{"compound": "bare Mo(110) versus amorphous SiO2 with 4.1 OH per nm²", "system": "initial uptake of HfCl4 after the inhibitor pyridine (100 Pa; a full layer wherever it stays), precursor at 10 Pa", "method": "transition-state theory on r²SCAN+rVV10 (no better than guessing on published processes)", "remark": "this method missed its lab check on sticking probabilities; first steps on ideal surfaces, not a film's selectivity; one patch of a glass that a learned potential made; the limits are for a further step that takes 1 s or no time; the slab has a lower form; this approach missed its lab check on selectivity", "lower estimate of log10 of the relative uptake rate, Mo(110) vs. SiO2, at T = 150 °C": -9.8, "lower estimate of log10 of the relative uptake rate, Mo(110) vs. SiO2, at T = 250 °C": -11.2, "lower estimate of log10 of the relative uptake rate, Mo(110) vs. SiO2, at T = 350 °C": -11.9, "upper bound of log_10(r_Mo(110)/r_SiO2), r = uptake rate, at 150 °C": -7.9, "upper bound of log_10(r_Mo(110)/r_SiO2), r = uptake rate, at 250 °C": -7.2, "upper bound of log_10(r_Mo(110)/r_SiO2), r = uptake rate, at 350 °C": -6.6}